First-principles data

## hydroxylated α-cristobalite SiO2(101) (single silanols, 4.9 OH/nm²), band of the antisymmetric C-H stretch of CH3 bonded to Al (6 modes per cell) at the reacting site after the step O-SiMe3* + [AlMe2(OiPr)]2 → O-Al2Me3(OiPr)2* + SiMe4 (earlier: SiMe3(NMe2) binds at O-H and loses NMe2 as HNMe2), 1.6 nm² cell
GGA-PBEsol results
remark: the product may have lower forms
mean length of the stretching bonds: 1.106 Å

## ZrSiO4 (space group I41/amd), vacancy of Si, net spin 1 μB at charge -3 and 0 μB at charge -4
HISS + one-dimensional multiphonon theory with HSE06 coupling results
remark: one charge is never the lowest (negative U); from an extrapolated curve; other routes probably dominate; such values missed their lab check badly, and real capture can be far faster
direct multiphonon capture cross-section at 300 K (hole capture at charge -4): 4.5e-20 cm²

## Ir(CH2CHCH2)3 adsorbed on the Ir(111) surface precovered with 1.9 × 10^14 CH2CHCH2/cm², 1.61 nm² cell
RPBE//rev-vdW-DF2 results
remark: the same calculation in rev-vdW-DF2 missed its lab check on clean surfaces; it binds differently on the clean surface
change in adsorption energy from the clean surface (positive if weaker): 1.14 eV

## the reaction Al(C2H5)3I* + Cu* → Al(C2H5)2I* + Cu(C2H5)* on Al/Cu-terminated θ-CuAl2(101)
harmonic transition-state theory on r2SCAN+rVV10//rev-vdW-DF2 results
remark: the same calculation in rev-vdW-DF2 missed its lab check on barriers; a lower path, on which other bonds change too, may exist; only an estimate, as no saddle converged
log10 of the forward rate constant in s⁻¹ (200 °C, per site at unit coverages): 6.7
log10 of the forward rate constant in s⁻¹ (300 °C, per site at unit coverages): 7.7
log10 of the forward rate constant in s⁻¹ (400 °C, per site at unit coverages): 8.4

## Mo(CO)6/wz-ZnO(10-10) (clean), coverage 0.75 per nm², intact
HSE06-D3//r2SCAN+rVV10 results
remark: not checked against measurements
adsorption energy (negative if bound): -1.48 eV

## Si-N cleavage reaction in the SiN_x wet etch by aqueous HF (model cluster SiF3-NHSi(NH2)3), 3 further explicit waters, etchant at 1 mol/L, associative path
ωB97M-V/SMD//B3LYP-D4 results
remark: this method missed its lab check
electronic energy of the third intermediate relative to the separated reactants (adduct): -145.5 kJ/mol
electronic energy of the fourth transition state relative to the separated reactants (Si-N breaks): -126.0 kJ/mol
electronic energy of the product complex relative to the separated reactants: -141.9 kJ/mol

## gaseous CrOBr2, name: dibromooxochromium
binary-encounter-Bethe (BEB) theory on G0W0 levels//ωB97X-D3(BJ) results
remark: not checked against measurements
total electron-impact ionization cross section at 100 eV: 12.4 Å²
total electron-impact ionization cross section at 200 eV: 9.92 Å²
total electron-impact ionization cross section at 500 eV: 5.91 Å²
total electron-impact ionization cross section at 1000 eV: 3.61 Å²

## amorphous gallium-zinc oxide (1:2 Ga:Zn), O atom (bonded to 1 Ga and 2 Zn; 3.38 Å from the defect) at an O vacancy (charge 0; the missing O was bonded to 1 Ga and 3 Zn; nearest metals Zn at 1.4 Å, Ga at 1.7 Å, Zn at 1.9 Å, Zn at 2.4 Å and Zn at 3.4 Å)
r²SCAN results
remark: such values missed their lab check; a learned potential made the glass
quadrupole coupling C_Q of ¹⁷O: 4.76 MHz
field-gradient asymmetry η: 0.47

## amorphous mixed oxide of indium, gallium and zinc in the atomic proportions 5:1:3, O atom (neighbours Zn at 1.93 Å (which has 3 O), Zn at 2.05 Å (5 O), Ga at 2.06 Å (5 O), In at 2.19 Å (5 O); 2.49 Å from the defect) at an O vacancy holding one H (charge +1; as H on metal; the missing O was bonded to 1 In, 1 Ga and 1 Zn; nearest metals Ga at 1.7 Å, Zn at 1.8 Å, In at 2.3 Å, Zn at 3.4 Å and In at 3.5 Å)
r²SCAN results
remark: not checked against measurements; a learned potential made the glass; without the cell's charged background, about 0.2 eV higher per unit of positive charge; with the core hole its sign may differ
initial-state O 1s binding-energy shift (relative to its element's mean in the defect-free film): 0.21 eV
initial-state O 1s binding-energy shift (relative to the same atom without the defect): 0.41 eV

## gaseous ZrS2, name: zirconium disulfide
G0W0@ωB97X-D3(BJ)//ωB97X-D3(BJ) results
remark: not checked against measurements
binding energy of occupied level 7 (counted from the highest, with levels of like energy grouped): 19.4 eV
binding energy of occupied level 8 (counted from the highest, with levels of like energy grouped): 37.3 eV

## 4H-SiC (space group P63mc), Ta on Si's site, 4H polytype, charge -1, spin 1, on the quasi-cubic site of Si, about C3v symmetry, nucleus: Si with 4 C at 1.83 to 1.90 Å, 3.14 Å from the atom with the most spin, mean of 6 alike
DD-PBE0 on HSE06 geometries results
net spin on the atom (in its Voronoi cell): 0.023 electrons

## H-saturated Si(100)-2×1 (two H per dimer, one on each Si), band of the bend of SiH bonded to three Si (8 modes per cell) at the reacting site after the step Si-H* + MoOCl4 → Si-MoOCl3* + HCl, 1.2 nm² cell
rev-vdW-DF2 results
remark: the product may have lower forms
harmonic wavenumber (intensity-weighted mean): 597 cm-1